Simulation summary

DFT (r2SCAN) run on Cr5B3 (space group I4/mcm), r2SCAN structure finished: Sharvin conductance per unit area through the (001) plane = 0.983 ×10¹⁵ S/m², Sharvin conductance per unit area through the (100) plane = 0.913 ×10¹⁵ S/m², Sharvin conductance per unit area through the (110) plane = 0.909 ×10¹⁵ S/m², Sharvin conductance per unit area through the (101) plane = 0.948 ×10¹⁵ S/m², Sharvin conductance per unit area through the (111) plane = 0.939 ×10¹⁵ S/m²
hybrid DFT (HSE06) run on TiNi2Cu (space group Pmmn), with the a axis shorter than b (remark: not checked against measurements) finished: Sharvin conductance per unit area through the (001) plane = 0.423 ×10¹⁵ S/m², Sharvin conductance per unit area through the (100) plane = 0.747 ×10¹⁵ S/m², Sharvin conductance per unit area through the (010) plane = 0.753 ×10¹⁵ S/m², Sharvin conductance per unit area through the (110) plane = 0.704 ×10¹⁵ S/m², Sharvin conductance per unit area through the (101) plane = 0.604 ×10¹⁵ S/m², Sharvin conductance per unit area through the (011) plane = 0.559 ×10¹⁵ S/m²
hybrid DFT (HSE06) run on niobium monoxide (NbO) (space group No. 221), structure optimized with r2SCAN finished: Sharvin conductance per unit area through the (001) plane = 0.577 ×10¹⁵ S/m², Sharvin conductance per unit area through the (110) plane = 0.563 ×10¹⁵ S/m², Sharvin conductance per unit area through the (111) plane = 0.541 ×10¹⁵ S/m²
DFT-PBEsol run on HfVP (space group Pnma), r2SCAN structure, axes b < a < c finished: Sharvin conductance per unit area through the (001) plane = 0.394 ×10¹⁵ S/m², Sharvin conductance per unit area through the (100) plane = 0.416 ×10¹⁵ S/m², Sharvin conductance per unit area through the (010) plane = 0.348 ×10¹⁵ S/m², Sharvin conductance per unit area through the (110) plane = 0.361 ×10¹⁵ S/m², Sharvin conductance per unit area through the (101) plane = 0.405 ×10¹⁵ S/m², Sharvin conductance per unit area through the (011) plane = 0.350 ×10¹⁵ S/m²
hybrid DFT (HSE06) run on La2Au (space group Pnma), r2SCAN structure, axes b < a < c finished: Sharvin conductance per unit area through the (111) plane = 0.394 ×10¹⁵ S/m²
DFT (r2SCAN) run on NiNbAs (space group No. 62), r2SCAN cell and atomic positions, with c > a > b finished: Sharvin conductance per unit area through the (001) plane = 0.160 ×10¹⁵ S/m², Sharvin conductance per unit area through the (100) plane = 0.152 ×10¹⁵ S/m², Sharvin conductance per unit area through the (010) plane = 0.149 ×10¹⁵ S/m², Sharvin conductance per unit area through the (110) plane = 0.152 ×10¹⁵ S/m², Sharvin conductance per unit area through the (101) plane = 0.163 ×10¹⁵ S/m², Sharvin conductance per unit area through the (011) plane = 0.152 ×10¹⁵ S/m²
LAK run on SrHg2 (space group Imma), r2SCAN structure, axes a < b < c finished: Sharvin conductance per unit area through the (111) plane = 0.416 ×10¹⁵ S/m²
hybrid DFT (HSE06) run on OsHfSi (space group No. 189), structure optimized with r2SCAN finished: Sharvin conductance per unit area through the (0001) plane = 0.786 ×10¹⁵ S/m², Sharvin conductance per unit area through the (10-10) plane = 0.234 ×10¹⁵ S/m², Sharvin conductance per unit area through the (11-20) plane = 0.233 ×10¹⁵ S/m², Sharvin conductance per unit area through the (10-11) plane = 0.686 ×10¹⁵ S/m²
r2SCAN with spin–orbit coupling run on InZr2C MAX phase, structure optimized with r2SCAN finished: Sharvin conductance per unit area through the (0001) plane = 0.130 ×10¹⁵ S/m², Sharvin conductance per unit area through the (10-10) plane = 0.418 ×10¹⁵ S/m², Sharvin conductance per unit area through the (11-20) plane = 0.397 ×10¹⁵ S/m², Sharvin conductance per unit area through the (10-11) plane = 0.413 ×10¹⁵ S/m²
DFT (r2SCAN) run on C15 Ni2Zr, structure optimized with r2SCAN (remark: the lattice has imaginary phonons at 295 K in one or more functionals) finished: Sharvin conductance per unit area through the (001) plane = 0.670 ×10¹⁵ S/m², Sharvin conductance per unit area through the (110) plane = 0.704 ×10¹⁵ S/m², Sharvin conductance per unit area through the (111) plane = 0.716 ×10¹⁵ S/m²
DFT-PBEsol run on Be2Re (space group No. 194) (remark: not checked against measurements) finished: Sharvin conductance per unit area through the (0001) plane = 0.884 ×10¹⁵ S/m², Sharvin conductance per unit area through the (10-10) plane = 0.710 ×10¹⁵ S/m², Sharvin conductance per unit area through the (11-20) plane = 0.710 ×10¹⁵ S/m², Sharvin conductance per unit area through the (10-11) plane = 0.768 ×10¹⁵ S/m², mean ballistic G/A, averaged over all planes = 0.789 ×10¹⁵ S/m²
DFT-PBEsol run on Pd2LuSi2 (space group No. 139) (remark: not checked against measurements) finished: Sharvin conductance per unit area through the (001) plane = 0.856 ×10¹⁵ S/m², Sharvin conductance per unit area through the (100) plane = 0.598 ×10¹⁵ S/m², Sharvin conductance per unit area through the (110) plane = 0.570 ×10¹⁵ S/m², Sharvin conductance per unit area through the (101) plane = 0.655 ×10¹⁵ S/m², Sharvin conductance per unit area through the (111) plane = 0.597 ×10¹⁵ S/m², mean ballistic G/A, averaged over all planes = 0.697 ×10¹⁵ S/m²
r2SCAN with spin–orbit coupling run on Pt2Sn3 (space group P63/mmc), r2SCAN structure finished: Sharvin conductance per unit area through the (0001) plane = 0.299 ×10¹⁵ S/m², Sharvin conductance per unit area through the (10-10) plane = 0.545 ×10¹⁵ S/m², Sharvin conductance per unit area through the (11-20) plane = 0.558 ×10¹⁵ S/m², Sharvin conductance per unit area through the (10-11) plane = 0.529 ×10¹⁵ S/m²
r2SCAN with spin–orbit coupling run on Ga2InAu2 (space group No. 194) (remark: not checked against measurements) finished: Sharvin conductance per unit area through the (0001) plane = 0.429 ×10¹⁵ S/m², Sharvin conductance per unit area through the (10-10) plane = 0.655 ×10¹⁵ S/m², Sharvin conductance per unit area through the (11-20) plane = 0.668 ×10¹⁵ S/m², Sharvin conductance per unit area through the (10-11) plane = 0.642 ×10¹⁵ S/m², mean ballistic G/A, averaged over all planes = 0.583 ×10¹⁵ S/m²
DFT-PBEsol run on D022 niobium trialuminide, Strukturbericht D0_22 (remark: not checked against measurements) finished: Sharvin conductance per unit area through the (001) plane = 0.110 ×10¹⁵ S/m², Sharvin conductance per unit area through the (100) plane = 0.0955 ×10¹⁵ S/m², Sharvin conductance per unit area through the (110) plane = 0.0937 ×10¹⁵ S/m², Sharvin conductance per unit area through the (101) plane = 0.104 ×10¹⁵ S/m², Sharvin conductance per unit area through the (111) plane = 0.0998 ×10¹⁵ S/m², mean ballistic G/A, averaged over all planes = 0.106 ×10¹⁵ S/m²
LAK run on Ni3Ti-type Pt3Ti, structure optimized with r2SCAN finished: Sharvin conductance per unit area through the (0001) plane = 0.138 ×10¹⁵ S/m², Sharvin conductance per unit area through the (10-10) plane = 0.0907 ×10¹⁵ S/m², Sharvin conductance per unit area through the (11-20) plane = 0.0909 ×10¹⁵ S/m², Sharvin conductance per unit area through the (10-11) plane = 0.108 ×10¹⁵ S/m²
DFT-PBEsol run on CaAl4 (space group No. 139), structure optimized with r2SCAN finished: Sharvin conductance per unit area through the (001) plane = 0.279 ×10¹⁵ S/m², Sharvin conductance per unit area through the (100) plane = 0.478 ×10¹⁵ S/m², Sharvin conductance per unit area through the (110) plane = 0.483 ×10¹⁵ S/m², Sharvin conductance per unit area through the (101) plane = 0.457 ×10¹⁵ S/m², Sharvin conductance per unit area through the (111) plane = 0.472 ×10¹⁵ S/m²
DFT (r2SCAN) run on Sn2RhCa (space group No. 63), crystal structure from r2SCAN, cell edges a, c, b in order of increasing length finished: Sharvin conductance per unit area through the (111) plane = 0.432 ×10¹⁵ S/m²
DFT (r2SCAN) run on GaLa3 (space group No. 221), structure optimized with r2SCAN (remark: the lattice has imaginary phonons at 295 K in one or more functionals) finished: Sharvin conductance per unit area through the (001) plane = 0.661 ×10¹⁵ S/m², Sharvin conductance per unit area through the (110) plane = 0.679 ×10¹⁵ S/m², Sharvin conductance per unit area through the (111) plane = 0.687 ×10¹⁵ S/m²
DFT-PBEsol run on AlY (space group No. 221), structure optimized with r2SCAN finished: Sharvin conductance per unit area through the (001) plane = 0.335 ×10¹⁵ S/m², Sharvin conductance per unit area through the (110) plane = 0.345 ×10¹⁵ S/m², Sharvin conductance per unit area through the (111) plane = 0.341 ×10¹⁵ S/m²
r2SCAN with spin–orbit coupling run on orthorhombic RuScSi, r2SCAN cell and atomic positions, with c > a > b finished: Sharvin conductance per unit area through the (111) plane = 0.594 ×10¹⁵ S/m²
LAK run on GaRhLi2 (space group No. 216), structure optimized with r2SCAN finished: Sharvin conductance per unit area through the (001) plane = 0.819 ×10¹⁵ S/m², Sharvin conductance per unit area through the (110) plane = 0.775 ×10¹⁵ S/m², Sharvin conductance per unit area through the (111) plane = 0.777 ×10¹⁵ S/m²
LAK run on B2 AuY, structure optimized with r2SCAN finished: Sharvin conductance per unit area through the (001) plane = 0.571 ×10¹⁵ S/m², Sharvin conductance per unit area through the (110) plane = 0.628 ×10¹⁵ S/m², Sharvin conductance per unit area through the (111) plane = 0.644 ×10¹⁵ S/m²
hybrid DFT (HSE06) run on PtBaSi (space group No. 198), structure optimized with r2SCAN finished: Sharvin conductance per unit area through the (001) plane = 0.163 ×10¹⁵ S/m², Sharvin conductance per unit area through the (110) plane = 0.172 ×10¹⁵ S/m², Sharvin conductance per unit area through the (111) plane = 0.175 ×10¹⁵ S/m²